Computed values

formula	space group	functional	remark	highest-frequency Γ mode without LO–TO splitting [1/cm]
orthorhombic Hf2Nb2CN2	Imm2	PBEsol	without LO-TO splitting	632